First-principles data

At the RPA@PBEsol//r2SCAN+rVV10 level, RuCp2 adsorbed on β-Si3N4(0001) with 6.0 NH2 and 6.0 NH per nm² (0.67 intact molecules per nm²) (remark: not checked against measurements) shows an adsorption energy (negative if bound) of -0.39 eV. According to PBEsol on r2SCAN+rVV10 geometries, the short-circuited TiN(111)/Pca2_1-Hf0.5Zr0.5O2(001)/TiN(111) heterostructure with each electrode terminated by its Ti plane (8 cation planes thick, ordered alloy, at +2% biaxial strain, rock-salt TiN strained to fit the film, abrupt single-domain model, polarization counted from cubic fluorite) (remark: not checked against measurements; a band edge is near the Fermi level in r2SCAN+rVV10, so carriers may spill into the film) has a through-thickness electric field in the film (positive along P, negative against it) of -2.2 MV/cm. According to CCSD(T) with measured sublimation enthalpies and rev-vdW-DF2's formation energy of the solid, the reaction Ni(CH2CHCH2)Cp(g) + SiH2I2(g) → NiSi(s) + 8/5 CpH(g) + 1/5 H2(g) + 2 HI(g) has a reaction enthalpy at 298 K of 0.15 eV. At the PBE0-D3(BJ) level, the gas-phase reaction Rh(MeCp)(CO)2 + NH3 → Rh(NH2)(CO)2 + MeCpH (remark: not checked against measurements) shows a ΔH(298 K) of reaction of 179.9 kJ mol⁻¹ and a reaction entropy at 298 K and 1 bar of 40 J/(mol K). At the DFT-PBEsol level, ZnTe [F-43m] shows a zinc–tellurium distance for the 4 closest tellurium neighbors of 2.63 Å and a spring constant along the Zn–Te axis for each of the 4 nearest Te atoms of 3.7 eV/Å². According to r2SCAN+rVV10, an S atom (bonded to 2 H, and to Ru of the surface) of intact adsorbed H2S on Ru(0001) with one hcp-bound O atom per four top-layer Ru atoms (2×2 periodicity) (coverage 0.99 × 10¹⁴ cm⁻²) has a d(S–H) of 1.36 Å, a length of the S-Ru bond to the substrate of 2.39 Å and a vertical position with respect to the top non-H surface atom prior to adsorption of 1.2 Å. According to rev-vdW-DF2//r2SCAN+rVV10, the removal of one surface atom as SiH2(g) on H adsorbed on clean Si(111)-2×2 (adatom and rest-atom structure), 11.7 atoms/nm² (1.53 nm² slab cell) (remark: not checked against measurements; a rebuilt layer, which a real surface needn't reach; an upper bound) has an E_removal (easiest site found, any ligands from the surface) of 2.78 eV. At the ωB97M-V//r2SCAN+rVV10 level, a neutral Al atom on Ga's site in H-covered GaN(000-1) (H on three top atoms in four, 1.05 nm² cell) (remark: r2SCAN+rVV10 missed its lab check) shows a ΔE_seg from layer 6 to layer 2, negative when the atom prefers layer 2 of -0.02 eV and an E(layer 4) − E(layer 6) of 0.00 eV. According to harmonic transition-state theory on rev-vdW-DF2, the reaction SiCH3* + H* → CH4* + Si* on Si-terminated C54-TiSi2(111) (remark: this method missed its lab check on barriers) has a log10 of the forward rate constant in s⁻¹ at 200 °C, per site at unit coverages of -9.3, a log10 of the forward rate constant in s⁻¹ at 300 °C, per site at unit coverages of -5.3 and a log10 of the forward rate constant in s⁻¹ at 400 °C, per site at unit coverages of -2.5. According to a collision-limit estimate on ωB97M(2)//PBE0-D3(BJ), the gas-phase reaction [Cu(triaz)]2 → 2 Cu(triaz) (triaz: 1,3-diisopropyltriazenido) (remark: not checked against measurements; the functionals disagree widely) has a log10 of the upper-bound first-order rate constant (s⁻¹) in the high-pressure limit at 200 °C of -28.7, a log10 of the upper-bound first-order rate constant (s⁻¹) in the high-pressure limit at 300 °C of -20.0 and a log10 of the upper-bound first-order rate constant (s⁻¹) in the high-pressure limit at 400 °C of -13.9. At the DD-RSH-CAM level, Ga on Bi's site in rhombohedral Bi2Te3 [R-3m] shows a distance between Ga and its nearest neighbor Te in the 0 charge state of 2.70 Å and a distance of the Ga atom from the lattice site, charge 0 of 0.69 Å. At the a collision-limit estimate on r2SCAN-D4//PBE0-D3(BJ) level, the gas-phase reaction [BH2(NEt2)]2 → 2 BH2(NEt2) (remark: not checked against measurements) shows a log10 of the upper-bound first-order rate constant (s⁻¹) in the high-pressure limit at 200 °C of 12.3. At the LC-ωPBE-D3(BJ)/SMD//B3LYP-D4 with no outer waters level, the aqueous conversion of [Zr(H2NSO3)(OH)3(H2O)3] (capped octahedral, singlet, ligand bound by 1 sulfuryl O) to [Zr(H2NSO3)(OH)3(H2O)2] (octahedral, singlet, ligand bound by 1 sulfuryl O) (balanced by liquid water; ligand, in any protonation state: sulfamate) (remark: not checked against measurements) shows a standard-state Gibbs free energy change (25 °C) of -21.9 kJ mol⁻¹. At the optB88-vdW//r2SCAN+rVV10 level, the reaction Ru(dmbd)(CO)3 → Ru(dmbd)(CO)2* + CO* (Ru(dmbd)(CO)3 = tricarbonyl(2,3-dimethylbutadiene)ruthenium) at a full inhibitor layer of 3-hexyne (bound by hexyne → C6H9* + ½ H2; 2.7 per nm²), less one molecule per cell, on clean (111) facet of Cu (in-plane cell area 1.48 nm²) (remark: not checked against measurements; the inhibitors move aside, over an unknown barrier) shows an adsorbed-product state energy with respect to the isolated reactants of -0.33 eV. At the r2SCAN+rVV10//rev-vdW-DF2 level, the reaction Co(Me-amd)* + H* → Co* + HMe-amd* on Si-terminated CoSi2(111) (HMe-amd: N,N'-dimethylacetamidine, Me-amd: N,N'-dimethylacetamidinate) (remark: the same calculation in rev-vdW-DF2 missed its lab check; only an estimate, as no saddle converged) shows a reaction barrier referenced to the separately adsorbed reactants of 0.99 eV. According to r2SCAN+rVV10, tetragonal Hf0.5Zr0.5O2:Ce (P42/nmc, Ce at 12.5% of cations) (coherent with the (111) plane of the polar phase at +2% biaxial strain, in its own most stable orientation, one SQS supercell (Hf14Zr14Ce4O64)) (remark: not checked against measurements; the tetragonal cell is distorted, and is tetragonal only on average) has a one third of the trace of the optical dielectric tensor of 5.16. At the DFT-PBEsol level, the Si self-interstitial in calcium disilicide [No. 166] (remark: the same calculation in r2SCAN missed its lab check on diffusion in compounds) shows an E_m in the basal plane of 0.09 eV and an activation energy for diffusion in the basal plane (formation + migration), stoichiometric crystal at 300 °C of 1.83 eV. At the RPBE on rescaled r2SCAN geometries level, a free-standing 1.13 nm thick (111) film of PtAl [P213] (16 atomic layers, unlike faces with the top one Pt-terminated and cut 0.87 Å above the next Al layer, 300 K, current along [10-1]) (remark: not checked against measurements) shows a ballistic conductance per unit width at E − E_F = -0.2 eV of 3.37 G₀/nm, a ballistic conductance per unit width at E − E_F = -0.1 eV of 3.58 G₀/nm, a ballistic conductance per unit width at E − E_F = +0.1 eV of 3.81 G₀/nm and a ballistic conductance per unit width at E − E_F = +0.2 eV of 3.32 G₀/nm. According to DFT-PBEsol, Nb7B6C3 [No. 65] (at the r2SCAN equilibrium geometry, lattice constants ordered a < c < b) has a product of bulk resistivity and electron mean free path for current along a, with constant mean free path of 18.0 ×10⁻¹⁶ Ω m², a b-axis ρ₀λ figure of merit in the constant-mean-free-path approximation of 46.9 ×10⁻¹⁶ Ω m², a product of bulk resistivity and electron mean free path for current along c, with constant mean free path of 19.2 ×10⁻¹⁶ Ω m² and a ρ·λ (constant-MFP model, with ρ taken as 3/Tr σ) of 23.3 ×10⁻¹⁶ Ω m². According to DFT-HSE06, Ga at the Si position in alpha-quartz silica [No. 154] (charge +1, spin 1, about C1 symmetry, nucleus: O with 2 Si at 1.59 to 1.64 Å, 2.56 Å from the atom with the most spin) (remark: HSE06, which gave the structure, may spread the hole too far) has a spin-up minus spin-down p occupation in the atom's PAW sphere of 0.041 electrons. According to PBE0-D3(BJ)//ωB97X-D3(BJ), the gas-phase ion-pair formation e⁻ + AlMeCl → AlCl⁺ + CH3⁻ + e⁻ (remark: not checked against measurements) has a thermochemical threshold at 0 K of 10.77 eV. According to HISS, a Si dangling bond (backed by three Si, a centre of the Pb family) with added NH2 near the interface of SiO2 on Si(001) (model 3) (0.9 Å into the Si from interface 1) (remark: one site in one model; the site was built around H, so may be tight; a lower structure may be missing; not checked against measurements) has a binding energy with respect to a gas-phase NH2 radical, positive when bound, with charge q = 0 before and after of 3.78 eV, a binding energy (positive if bound) relative to a free NH2 radical (Fermi level at the VBM of Si) of 3.71 eV, a binding energy (positive if bound) relative to a free NH2 radical (Fermi level at mid-gap of Si) of 3.78 eV and a binding energy (positive if bound) relative to a free NH2 radical (Fermi level at the CBM of Si) of 3.57 eV. According to rev-vdW-DF2, the reaction CH3OH* → CH3O* + H* on Mo(321) has a length of the breaking O-H bond in the transition state of 1.30 Å, an abs(ν_imag) at the TS, rigid slab of 1385 cm⁻¹, a Bader charge on the adsorbate in the transition state (net) of -0.43 e and a zero-point vibrational energy correction to the forward reaction barrier of -0.20 eV. According to CCSD(T)//PBE0-D3(BJ), the gas-phase reaction PtMe2(cod) → PtMe(cod) + Me (cod: 1,5-cyclooctadiene) (remark: not checked against measurements) has a bond dissociation enthalpy, ΔH_298 of 300.9 kJ mol⁻¹.